Computed values

DD-PBE0 on HSE06 geometries predicts that Ca on Al's site next to Hf on Al's site in alpha-Al2O3 (R-3c) (charge +2, spin 1, about C1 symmetry, nucleus: Al with 6 O at 1.79 to 2.20 Å, 2.2 Å from the atom with the most spin) has a ²⁷Al CQ of -6.79 MHz and a spin density integrated over the atom's Voronoi cell of -0.008 electrons.
r2SCAN on HSE06 geometries gives the zirconium–vacancy complex (Zr_Al–V_N) in wurtzite aluminium nitride (P63mc) (charge +1, spin 1/2, about Cs symmetry, nucleus: Al with 4 N at 1.87 to 1.89 Å, 3.18 Å from the atom with the most spin, mean of 2 alike) a ²⁷Al CQ of -3.26 MHz and a spin density integrated over the atom's Voronoi cell of 0.003 electrons.